Relaxed structures from a DFT study of these cases:
- dicarbonyl(methylcyclopentadienyl)(nitrosyl)molybdenum adsorbed on a full inhibitor layer of aniline (bound by aniline → C6H6N* + ½ H2; 2.6 per nm²) on bare Mo(110)
- the reaction Mo(MeCp)(CO)2(NO) → O* + C8H7MoNO2* (Mo(MeCp)(CO)2(NO) = dicarbonyl(methylcyclopentadienyl)(nitrosyl)molybdenum) at a full inhibitor layer of aniline (bound by aniline → C6H6N* + ½ H2; 2.6 per nm²) on bare Mo(110)
- the reaction [C6H5N]H* + Mo(MeCp)(CO)2(NO) → [C6H5N]Mo(CO)2(NO)* + MeCpH (Mo(MeCp)(CO)2(NO) = dicarbonyl(methylcyclopentadienyl)(nitrosyl)molybdenum) at a full inhibitor layer of aniline (bound by aniline → C6H6N* + ½ H2; 2.6 per nm²) on bare Mo(110)
- dicarbonyl(methylcyclopentadienyl)(nitrosyl)molybdenum adsorbed on a full inhibitor layer of aniline (bound by aniline → C6H6N* + ½ H2; 2.6 per nm²), less one molecule per cell, on bare Mo(110)
- the reaction Mo(MeCp)(CO)2(NO) → O* + C8H7MoNO2* (Mo(MeCp)(CO)2(NO) = dicarbonyl(methylcyclopentadienyl)(nitrosyl)molybdenum) at a full inhibitor layer of aniline (bound by aniline → C6H6N* + ½ H2; 2.6 per nm²), less one molecule per cell, on bare Mo(110)

They can include metastable forms and reference structures, such as a clean host or a free molecule. Learned potentials proposed many of the starting structures, and made any amorphous part.

A slab (C32H31Mo89N5O3), relaxed in r2SCAN+rVV10 with the first 44 atoms held:
160
Lattice="12.9631 0 0 -6.1003 11.8623 0 0 0 27.5" pbc="T T F"
Mo 6.482 0 6
Mo 9.15 0.539 6
Mo 11.819 1.078 6
Mo 1.525 1.618 6
Mo 4.194 2.157 6
Mo 6.863 2.696 6
Mo 9.532 3.235 6
Mo -0.762 3.774 6
Mo 1.906 4.314 6
Mo 4.575 4.853 6
Mo 7.244 5.392 6
Mo -3.05 5.931 6
Mo -0.381 6.47 6
Mo 2.288 7.01 6
Mo 4.957 7.549 6
Mo 7.625 8.088 6
Mo -2.669 8.627 6
Mo 0 9.166 6
Mo 2.669 9.706 6
Mo 5.338 10.245 6
Mo -4.957 10.784 6
Mo -2.288 11.323 6
Mo 0 0 8.223
Mo 2.669 0.539 8.223
Mo 5.338 1.078 8.223
Mo 8.007 1.618 8.223
Mo 10.676 2.157 8.223
Mo 0.381 2.696 8.223
Mo 3.05 3.235 8.223
Mo 5.719 3.774 8.223
Mo 8.388 4.314 8.223
Mo -1.906 4.853 8.223
Mo 0.763 5.392 8.223
Mo 3.431 5.931 8.223
Mo 6.1 6.47 8.223
Mo 8.769 7.01 8.223
Mo -1.525 7.549 8.223
Mo 1.144 8.088 8.223
Mo 3.813 8.627 8.223
Mo 6.482 9.166 8.223
Mo -3.813 9.706 8.223
Mo -1.144 10.245 8.223
Mo 1.525 10.784 8.223
Mo 4.194 11.323 8.223
Mo 11.822 1.064 10.438
Mo 1.515 1.599 10.376
Mo 6.866 2.681 10.441
Mo 9.536 3.234 10.438
Mo 4.587 4.855 10.431
Mo 2.29 6.995 10.439
Mo 4.947 7.529 10.377
Mo -2.665 8.611 10.44
Mo 0.005 9.164 10.438
Mo -4.943 10.787 10.428
Mo 6.474 0.044 10.464
Mo 9.173 0.539 10.516
Mo 4.186 2.155 10.477
Mo -0.79 3.8 10.458
Mo 1.916 4.31 10.474
Mo 7.232 5.409 10.457
Mo -3.057 5.974 10.463
Mo -0.357 6.47 10.515
Mo 7.618 8.086 10.477
Mo 2.64 9.731 10.457
Mo 5.346 10.24 10.471
Mo -2.3 11.339 10.457
Mo 0.499 2.656 12.547
Mo 8.461 4.296 12.531
Mo 3.925 8.59 12.541
Mo -1.071 10.226 12.534
Mo 2.709 0.546 12.609
Mo 3.03 3.252 12.577
Mo 5.639 3.765 12.635
Mo -1.857 4.834 12.605
Mo 3.439 5.923 12.642
Mo 6.142 6.48 12.61
Mo 6.46 9.185 12.57
Mo -3.89 9.693 12.633
Mo 1.575 10.764 12.605
Mo -6.094 11.852 12.634
Mo 7.979 1.698 12.743
Mo 10.753 2.14 12.706
Mo -1.544 7.625 12.737
Mo 1.222 8.068 12.712
Mo 5.329 1.03 12.796
Mo 0.709 5.444 12.759
Mo 8.763 6.962 12.796
Mo 4.138 11.381 12.76
N 7.353 5.894 14.347
N -2.182 11.823 14.336
N -0.7 4.617 14.394
N 2.728 10.547 14.399
C 7.075 4.473 14.484
C -2.454 10.404 14.489
C -0.64 3.191 14.563
C 2.791 9.121 14.566
C 0.767 1.151 14.718
C 0.676 2.605 14.715
C 8.163 3.525 14.688
C 4.211 7.085 14.725
C 4.109 8.538 14.706
C -1.36 9.465 14.696
C 12.574 0.32 14.849
C 11.261 0.952 14.781
C 6.559 1.635 14.848
C 11.141 2.397 14.843
C 5.472 2.606 14.819
C 5.742 4.02 14.803
C 1.746 6.873 14.797
C -2.946 7.559 14.842
C -4.04 8.521 14.796
C -3.787 9.942 14.796
C 7.916 2.122 14.939
C 3.062 6.248 14.867
C -1.595 8.058 14.937
C 1.616 8.318 14.854
H 9.094 3.954 15.041
H 1.712 0.753 15.074
H 5.163 6.697 15.073
H -0.434 9.902 15.052
H 3.915 0.427 15.244
H 1.451 3.19 15.208
H 7.968 8.219 15.211
H 4.886 9.138 15.173
H 2.489 11.059 15.249
H 10.455 0.396 15.252
H 6.364 0.678 15.322
H 4.519 2.325 15.258
H 5.037 4.699 15.257
H -0.916 5.129 15.25
H 0.946 6.306 15.266
H 7.363 6.355 15.261
H -3.136 6.598 15.311
H -4.497 10.613 15.256
H 10.354 2.837 15.439
H 3.147 5.315 15.415
H 0.818 8.759 15.434
H 6.557 11.256 15.405
H -0.883 7.509 15.542
H 8.623 1.575 15.553
H 6.669 9.342 16.373
H 4.404 10.838 17.03
O 3.234 0.46 17.355
C 6.741 9.339 17.45
H -4.184 8.499 17.812
H 3.7 9.4 17.761
N 2.264 0.025 17.861
O 12.017 1.819 17.902
C 4.362 10.25 17.948
C -0.288 0.918 18.178
C 7.852 8.882 18.215
C 5.719 9.766 18.34
H 3.916 10.864 18.731
Mo -5.307 11.188 18.652
C 7.526 9.032 19.586
C 6.208 9.584 19.659
C 1.263 0.194 20.359
H 8.146 8.759 20.424
H 5.664 9.808 20.565
O 1.545 0.663 21.371

A slab (C32H31Mo89N5O3), relaxed in r2SCAN+rVV10 with the first 44 atoms held:
160
Lattice="12.9631 0 0 -6.1003 11.8623 0 0 0 27.5" pbc="T T F"
Mo 6.482 0 6
Mo 9.15 0.539 6
Mo 11.819 1.078 6
Mo 1.525 1.618 6
Mo 4.194 2.157 6
Mo 6.863 2.696 6
Mo 9.532 3.235 6
Mo -0.762 3.774 6
Mo 1.906 4.314 6
Mo 4.575 4.853 6
Mo 7.244 5.392 6
Mo -3.05 5.931 6
Mo -0.381 6.47 6
Mo 2.288 7.01 6
Mo 4.957 7.549 6
Mo 7.625 8.088 6
Mo -2.669 8.627 6
Mo 0 9.166 6
Mo 2.669 9.706 6
Mo 5.338 10.245 6
Mo -4.957 10.784 6
Mo -2.288 11.323 6
Mo 0 0 8.223
Mo 2.669 0.539 8.223
Mo 5.338 1.078 8.223
Mo 8.007 1.618 8.223
Mo 10.676 2.157 8.223
Mo 0.381 2.696 8.223
Mo 3.05 3.235 8.223
Mo 5.719 3.774 8.223
Mo 8.388 4.314 8.223
Mo -1.906 4.853 8.223
Mo 0.763 5.392 8.223
Mo 3.431 5.931 8.223
Mo 6.1 6.47 8.223
Mo 8.769 7.01 8.223
Mo -1.525 7.549 8.223
Mo 1.144 8.088 8.223
Mo 3.813 8.627 8.223
Mo 6.482 9.166 8.223
Mo -3.813 9.706 8.223
Mo -1.144 10.245 8.223
Mo 1.525 10.784 8.223
Mo 4.194 11.323 8.223
Mo 11.82 1.063 10.439
Mo 1.514 1.598 10.377
Mo 6.867 2.682 10.44
Mo 9.536 3.233 10.439
Mo 4.587 4.856 10.431
Mo 2.291 6.996 10.439
Mo 4.947 7.53 10.378
Mo -2.666 8.612 10.44
Mo 0.004 9.166 10.438
Mo -4.945 10.786 10.43
Mo 6.475 0.044 10.464
Mo 9.173 0.539 10.516
Mo 4.185 2.155 10.476
Mo -0.792 3.8 10.456
Mo 1.915 4.31 10.473
Mo 7.234 5.408 10.457
Mo -3.057 5.975 10.464
Mo -0.358 6.471 10.516
Mo 7.617 8.086 10.476
Mo 2.641 9.732 10.459
Mo 5.346 10.24 10.472
Mo -2.3 11.339 10.457
Mo 0.492 2.657 12.534
Mo 8.465 4.294 12.533
Mo 3.931 8.588 12.547
Mo -1.072 10.227 12.535
Mo 2.707 0.547 12.608
Mo 3.028 3.251 12.576
Mo 5.641 3.762 12.628
Mo -1.851 4.828 12.603
Mo 3.437 5.923 12.641
Mo 6.142 6.477 12.609
Mo 6.461 9.18 12.575
Mo -3.894 9.69 12.632
Mo 1.577 10.766 12.606
Mo -6.093 11.848 12.64
Mo 7.983 1.698 12.745
Mo 10.754 2.133 12.715
Mo -1.55 7.628 12.744
Mo 1.221 8.075 12.706
Mo 5.332 1.028 12.787
Mo 0.709 5.451 12.754
Mo 8.762 6.959 12.798
Mo 4.142 11.378 12.76
N 7.351 5.889 14.343
N -2.172 11.81 14.323
N -0.686 4.609 14.396
N 2.738 10.549 14.395
C 7.073 4.468 14.481
C -2.454 10.392 14.479
C -0.619 3.183 14.569
C 2.797 9.122 14.565
C 0.788 1.135 14.719
C 0.699 2.591 14.698
C 8.161 3.519 14.687
C 4.199 7.077 14.737
C 4.111 8.532 14.718
C -1.367 9.444 14.688
C 11.283 0.939 14.801
C 6.553 1.632 14.847
C 5.468 2.605 14.815
C 5.74 4.017 14.795
C 1.733 6.882 14.766
C -2.974 7.557 14.846
C 1.613 8.329 14.841
C -4.059 8.531 14.816
C -3.788 9.944 14.799
C 12.597 0.308 14.87
C 7.911 2.117 14.939
C 11.164 2.387 14.857
C 3.045 6.244 14.863
C -1.615 8.042 14.938
H 9.09 3.946 15.047
H -0.44 9.876 15.047
H 1.737 0.743 15.071
H 5.144 6.68 15.094
H 3.956 0.415 15.231
H 4.512 2.326 15.246
H 1.499 3.168 15.158
H 5.031 4.696 15.239
H -0.957 5.118 15.238
H 0.912 6.333 15.218
H 4.889 9.12 15.2
H 2.52 11.062 15.25
H 10.481 0.379 15.273
H 6.355 0.676 15.32
H 7.361 6.351 15.257
H -3.169 6.6 15.319
H 7.949 8.252 15.25
H -4.489 10.623 15.259
H 10.368 2.832 15.438
H 3.12 5.311 15.415
H 0.821 8.767 15.434
H 6.578 11.235 15.414
H 8.615 1.568 15.555
H -0.912 7.493 15.556
H 0.919 4.784 16.466
O 3.54 0.945 17.261
C 0.872 4.575 17.522
H 2.434 6.919 17.475
H -0.042 2.54 17.573
N 3.218 1.95 17.786
O 5.125 5.194 17.853
C 0.356 3.386 18.114
C 4.239 4.516 18.135
H 1.004 7.545 18.288
C 1.832 6.836 18.381
Mo 2.642 3.448 18.626
C 1.296 5.454 18.561
H 2.438 7.14 19.235
C 0.472 3.515 19.522
C 1.058 4.792 19.791
H 0.153 2.796 20.26
C 3.545 2.908 20.3
H 1.273 5.196 20.77
O 4.027 2.591 21.294

A slab (C32H31Mo89N5O3), relaxed in r2SCAN+rVV10 with the first 44 atoms held:
160
Lattice="12.9631 0 0 -6.1003 11.8623 0 0 0 27.5" pbc="T T F"
Mo 6.482 0 6
Mo 9.15 0.539 6
Mo 11.819 1.078 6
Mo 1.525 1.618 6
Mo 4.194 2.157 6
Mo 6.863 2.696 6
Mo 9.532 3.235 6
Mo -0.762 3.774 6
Mo 1.906 4.314 6
Mo 4.575 4.853 6
Mo 7.244 5.392 6
Mo -3.05 5.931 6
Mo -0.381 6.47 6
Mo 2.288 7.01 6
Mo 4.957 7.549 6
Mo 7.625 8.088 6
Mo -2.669 8.627 6
Mo 0 9.166 6
Mo 2.669 9.706 6
Mo 5.338 10.245 6
Mo -4.957 10.784 6
Mo -2.288 11.323 6
Mo 0 0 8.223
Mo 2.669 0.539 8.223
Mo 5.338 1.078 8.223
Mo 8.007 1.618 8.223
Mo 10.676 2.157 8.223
Mo 0.381 2.696 8.223
Mo 3.05 3.235 8.223
Mo 5.719 3.774 8.223
Mo 8.388 4.314 8.223
Mo -1.906 4.853 8.223
Mo 0.763 5.392 8.223
Mo 3.431 5.931 8.223
Mo 6.1 6.47 8.223
Mo 8.769 7.01 8.223
Mo -1.525 7.549 8.223
Mo 1.144 8.088 8.223
Mo 3.813 8.627 8.223
Mo 6.482 9.166 8.223
Mo -3.813 9.706 8.223
Mo -1.144 10.245 8.223
Mo 1.525 10.784 8.223
Mo 4.194 11.323 8.223
Mo 6.456 0.015 10.437
Mo 9.14 0.513 10.43
Mo 1.513 1.59 10.444
Mo 6.859 2.683 10.422
Mo 9.546 3.213 10.411
Mo -0.77 3.797 10.429
Mo 1.927 4.343 10.447
Mo 4.575 4.862 10.441
Mo 2.295 7.017 10.408
Mo 4.956 7.539 10.393
Mo 7.64 8.048 10.44
Mo -2.662 8.616 10.441
Mo 0.01 9.171 10.438
Mo 11.803 1.044 10.515
Mo 4.198 2.155 10.502
Mo 7.223 5.393 10.468
Mo 9.897 5.935 10.462
Mo -0.379 6.478 10.47
Mo 2.665 9.744 10.455
Mo 5.361 10.248 10.49
Mo -4.953 10.785 10.474
Mo -2.288 11.327 10.465
Mo 0.361 2.788 12.477
Mo 7.994 1.584 12.575
Mo 10.712 2.125 12.557
Mo 3.044 3.247 12.639
Mo 8.491 4.222 12.577
Mo -1.886 4.845 12.597
Mo 6.116 6.47 12.614
Mo 1.15 8.061 12.636
Mo 3.865 8.614 12.605
Mo 6.444 9.162 12.641
Mo -3.847 9.643 12.587
Mo -1.138 10.314 12.566
Mo 5.378 1.095 12.677
Mo 5.709 3.746 12.68
Mo 0.687 5.485 12.651
Mo 3.43 6.002 12.65
Mo -1.571 7.588 12.688
Mo 1.575 10.74 12.726
Mo 2.596 0.68 12.835
Mo 8.693 6.993 12.776
Mo 4.154 11.416 12.926
Mo -5.985 11.85 13.064
N 6.487 10.216 14.211
N -0.592 4.769 14.325
N -1.987 11.612 14.254
N 7.29 6.067 14.361
C -0.663 2.309 14.514
C 7.212 4.64 14.536
C -2.351 10.225 14.478
C 0.066 3.529 14.573
C 1.505 3.472 14.584
C 2.266 2.235 14.664
C 1.801 6.619 14.65
C 3.689 8.72 14.747
C 2.286 9.056 14.694
C -1.306 9.245 14.684
C -3.695 9.835 14.735
O 4.287 11.598 14.725
C 1.462 0.991 14.809
C 7.129 1.786 14.823
H 11.23 2.402 14.77
C 8.38 2.465 14.806
C 5.894 2.558 14.802
C 8.449 3.915 14.769
C 5.942 4.002 14.832
C 3.196 6.262 14.832
C 4.115 7.346 14.761
C -2.999 7.439 14.817
C 1.355 7.987 14.802
C -4.031 8.448 14.765
N 1.782 10.353 14.771
H 2.022 4.355 14.909
C -1.638 7.87 14.91
C 0.003 1.099 14.998
H -0.342 9.634 14.995
H 4.514 0.154 15.103
H 1.098 5.925 15.088
H 5.128 7.164 15.092
H 7.1 0.786 15.239
H 9.223 1.907 15.198
H -0.716 5.344 15.156
H 7.198 6.569 15.245
H 7.962 8.25 15.198
H 4.365 9.444 15.165
H -4.413 10.511 15.15
H 2.46 10.979 15.21
H 5.031 2.116 15.288
H 3.123 2.276 15.337
H 9.26 4.42 15.284
H 5.174 4.57 15.341
H -3.233 6.484 15.272
H 3.463 5.395 15.428
H 0.507 8.175 15.429
H 1.915 0.323 15.531
H -0.958 7.243 15.469
Mo 5.971 10.957 16.014
H -0.269 0.971 16.075
C 5.964 9.1 16.659
O 6.137 8.042 17.109
C -5.387 10.766 17.056
H 8.023 0.481 17.252
H 10.047 2.217 17.434
C 9.039 0.238 17.531
H 3.135 8.733 17.468
H 1.639 9.684 17.468
C 10.113 1.151 17.612
O -4.476 10.65 17.779
C 3.41 10.831 17.83
C 2.619 9.577 17.934
C 11.284 0.457 17.963
C 4.832 10.933 18.096
H 12.19 0.909 18.342
H 5.339 10.258 18.774
H 2.467 9.311 18.986

A slab (C26H25Mo89N4O3), relaxed in r2SCAN+rVV10 with the first 44 atoms held:
147
Lattice="12.9631 0 0 -6.1003 11.8623 0 0 0 27.5" pbc="T T F"
Mo 6.482 0 6
Mo 9.15 0.539 6
Mo 11.819 1.078 6
Mo 1.525 1.618 6
Mo 4.194 2.157 6
Mo 6.863 2.696 6
Mo 9.532 3.235 6
Mo -0.762 3.774 6
Mo 1.906 4.314 6
Mo 4.575 4.853 6
Mo 7.244 5.392 6
Mo -3.05 5.931 6
Mo -0.381 6.47 6
Mo 2.288 7.01 6
Mo 4.957 7.549 6
Mo 7.625 8.088 6
Mo -2.669 8.627 6
Mo 0 9.166 6
Mo 2.669 9.706 6
Mo 5.338 10.245 6
Mo -4.957 10.784 6
Mo -2.288 11.323 6
Mo 0 0 8.223
Mo 2.669 0.539 8.223
Mo 5.338 1.078 8.223
Mo 8.007 1.618 8.223
Mo 10.676 2.157 8.223
Mo 0.381 2.696 8.223
Mo 3.05 3.235 8.223
Mo 5.719 3.774 8.223
Mo 8.388 4.314 8.223
Mo -1.906 4.853 8.223
Mo 0.763 5.392 8.223
Mo 3.431 5.931 8.223
Mo 6.1 6.47 8.223
Mo 8.769 7.01 8.223
Mo -1.525 7.549 8.223
Mo 1.144 8.088 8.223
Mo 3.813 8.627 8.223
Mo 6.482 9.166 8.223
Mo -3.813 9.706 8.223
Mo -1.144 10.245 8.223
Mo 1.525 10.784 8.223
Mo 4.194 11.323 8.223
Mo 11.795 1.064 10.445
Mo 1.515 1.587 10.384
Mo 6.864 2.691 10.44
Mo 4.579 4.849 10.426
Mo 2.307 6.992 10.436
Mo 4.96 7.55 10.401
Mo -2.657 8.624 10.437
Mo 0.04 9.15 10.375
Mo -4.977 10.782 10.417
Mo 6.466 0.023 10.478
Mo 9.156 0.545 10.517
Mo 4.18 2.147 10.478
Mo 9.542 3.255 10.484
Mo -0.785 3.794 10.451
Mo 1.915 4.311 10.461
Mo 7.228 5.405 10.466
Mo 9.899 5.943 10.468
Mo -0.361 6.43 10.484
Mo 7.623 8.094 10.478
Mo 2.654 9.727 10.465
Mo 5.318 10.249 10.46
Mo -2.279 11.338 10.468
Mo 0.449 2.664 12.473
Mo 2.618 0.556 12.629
Mo 2.984 3.268 12.561
Mo 5.589 3.732 12.639
Mo 8.331 4.328 12.621
Mo 3.432 5.942 12.63
Mo 6.11 6.427 12.602
Mo -1.488 7.567 12.599
Mo 3.92 8.592 12.582
Mo -3.792 9.748 12.592
Mo -1.01 10.136 12.604
Mo 1.542 10.765 12.608
Mo 6.855 11.816 12.613
Mo 7.978 1.694 12.735
Mo 10.725 2.125 12.702
Mo 0.78 5.447 12.74
Mo 8.758 7.052 12.737
Mo 1.167 8.078 12.688
Mo 6.51 9.147 12.666
Mo 5.307 1.067 12.774
Mo -1.903 4.914 12.844
Mo 4.129 11.369 12.765
N -2.375 10.606 13.957
O 3.832 0.154 14.311
N -0.334 4.459 14.344
N 7.368 5.71 14.281
C -2.464 6.809 14.306
C 8.116 8.71 14.273
N 2.682 10.601 14.402
C -0.362 3.052 14.584
C 7.065 4.333 14.551
C 2.668 9.182 14.6
C 0.844 0.886 14.739
C 0.886 2.351 14.674
O 6.917 8.844 14.74
C 11.317 0.942 14.828
C 6.512 1.532 14.838
C 11.329 2.389 14.833
C 5.431 2.505 14.815
C 8.151 3.391 14.762
C 5.708 3.921 14.811
C 4.004 7.098 14.767
C 3.947 8.548 14.764
C 12.563 0.201 14.867
O -2.571 5.668 14.9
C 2.811 6.308 14.871
C 1.521 6.997 14.857
C 1.462 8.436 14.862
C 7.88 1.989 14.951
Mo -2.96 8.783 14.951
H 1.722 0.385 15.134
H 1.751 2.882 15.073
H 9.074 3.808 15.142
H -0.691 4.988 15.143
H 7.852 6.167 15.054
H 4.935 6.674 15.13
H 4.477 2.196 15.228
H 0.577 8.949 15.215
H 4.756 9.116 15.205
H 2.418 11.137 15.228
H 10.472 0.452 15.301
H 6.291 0.556 15.259
H 5.016 4.61 15.273
H 0.688 6.488 15.325
H 6.462 11.063 15.285
H 10.592 2.927 15.419
H 2.862 5.359 15.394
H 8.582 1.41 15.541
H 7.127 7.477 16.728
H -2.306 11.102 16.719
C -1.669 8.973 16.921
H -0.593 9.029 16.901
C -3.893 9.553 16.936
H -4.806 10.13 16.901
C -2.573 10.065 16.862
C -2.442 7.784 17.03
H 8.283 6.171 17.107
H -2.059 6.776 17.08
C -3.819 8.131 17.059
C 8.003 7.205 17.319
H 7.719 7.254 18.374

A slab (C26H25Mo89N4O3), relaxed in r2SCAN+rVV10 with the first 44 atoms held:
147
Lattice="12.9631 0 0 -6.1003 11.8623 0 0 0 27.5" pbc="T T F"
Mo 6.482 0 6
Mo 9.15 0.539 6
Mo 11.819 1.078 6
Mo 1.525 1.618 6
Mo 4.194 2.157 6
Mo 6.863 2.696 6
Mo 9.532 3.235 6
Mo -0.762 3.774 6
Mo 1.906 4.314 6
Mo 4.575 4.853 6
Mo 7.244 5.392 6
Mo -3.05 5.931 6
Mo -0.381 6.47 6
Mo 2.288 7.01 6
Mo 4.957 7.549 6
Mo 7.625 8.088 6
Mo -2.669 8.627 6
Mo 0 9.166 6
Mo 2.669 9.706 6
Mo 5.338 10.245 6
Mo -4.957 10.784 6
Mo -2.288 11.323 6
Mo 0 0 8.223
Mo 2.669 0.539 8.223
Mo 5.338 1.078 8.223
Mo 8.007 1.618 8.223
Mo 10.676 2.157 8.223
Mo 0.381 2.696 8.223
Mo 3.05 3.235 8.223
Mo 5.719 3.774 8.223
Mo 8.388 4.314 8.223
Mo -1.906 4.853 8.223
Mo 0.763 5.392 8.223
Mo 3.431 5.931 8.223
Mo 6.1 6.47 8.223
Mo 8.769 7.01 8.223
Mo -1.525 7.549 8.223
Mo 1.144 8.088 8.223
Mo 3.813 8.627 8.223
Mo 6.482 9.166 8.223
Mo -3.813 9.706 8.223
Mo -1.144 10.245 8.223
Mo 1.525 10.784 8.223
Mo 4.194 11.323 8.223
Mo 6.48 0.05 10.446
Mo 1.53 1.557 10.407
Mo 6.871 2.7 10.424
Mo 4.568 4.86 10.409
Mo 7.226 5.394 10.448
Mo 9.891 5.921 10.402
Mo 4.971 7.569 10.43
Mo 0.006 9.197 10.419
Mo -2.254 11.341 10.433
Mo 9.176 0.542 10.517
Mo 11.818 1.04 10.458
Mo 4.183 2.172 10.462
Mo 9.545 3.223 10.45
Mo -0.78 3.796 10.45
Mo 1.898 4.308 10.465
Mo -0.383 6.474 10.481
Mo 2.292 7.003 10.464
Mo 7.629 8.067 10.464
Mo -2.676 8.609 10.462
Mo 2.654 9.728 10.475
Mo 5.323 10.23 10.519
Mo -4.965 10.726 10.5
Mo 0.479 2.689 12.489
Mo -1.558 7.545 12.513
Mo -1.125 10.293 12.539
Mo 2.665 0.559 12.578
Mo 3.008 3.297 12.565
Mo 5.623 3.787 12.609
Mo 8.438 4.288 12.578
Mo -1.869 4.853 12.625
Mo 3.355 5.959 12.611
Mo 6.103 6.418 12.572
Mo 1.058 8.156 12.648
Mo -3.708 9.758 12.609
Mo 1.523 10.811 12.596
Mo 5.331 1.092 12.672
Mo 8.004 1.707 12.715
Mo 10.779 2.126 12.721
Mo 8.763 6.912 12.683
Mo 3.871 8.552 12.669
Mo 6.843 11.801 12.727
Mo 4.114 11.336 12.774
Mo 0.743 5.513 12.853
Mo 6.552 9.161 13.001
O 8.489 8.47 13.855
N 7.324 5.856 14.27
N -0.677 4.613 14.397
N 2.534 10.643 14.44
C -0.557 3.192 14.539
C 7.056 4.457 14.52
C 0.965 1.222 14.615
C 0.808 2.677 14.627
C 2.361 9.228 14.602
C 8.149 3.519 14.739
C 3.545 7.039 14.698
C 11.474 0.919 14.837
C 6.535 1.633 14.806
C 5.444 2.591 14.787
C 5.711 4.007 14.79
C 2.258 6.31 14.757
C 1.041 7.132 14.823
C 3.559 8.478 14.804
C 1.098 8.58 14.835
C -0.151 0.373 14.877
H 1.951 0.84 14.921
C 7.891 2.106 14.933
C 11.264 2.352 14.862
N 6.39 9.108 14.89
H 1.553 3.287 15.136
H 9.069 3.939 15.131
H 7.41 6.436 15.11
H 6.317 0.647 15.206
H 4.489 2.271 15.19
H 4.989 4.689 15.217
H 4.397 6.556 15.17
H 0.255 9.145 15.215
H 2.225 11.198 15.236
H 10.7 0.292 15.28
H -0.953 5.088 15.257
H 0.181 6.711 15.327
H 4.387 8.979 15.273
H 6.863 11.269 15.341
H 10.449 2.769 15.441
H 2.266 5.422 15.386
H 8.594 1.532 15.527
C 8.283 7.69 16.619
C -4.65 10.172 16.648
O 9.216 7.006 16.719
Mo 6.779 8.964 16.705
O -3.71 10.851 16.667
H 3.99 10.118 17.29
H 4.146 7.437 17.409
C 4.744 9.549 17.815
C 4.83 8.133 17.871
H 6.132 5.684 18.245
C 5.83 10.083 18.559
C 5.965 7.783 18.659
H 6.036 11.13 18.716
C 6.375 6.397 19.034
C 6.565 8.991 19.103
H 7.446 6.337 19.226
H 7.446 9.065 19.723
H 5.854 6.08 19.942
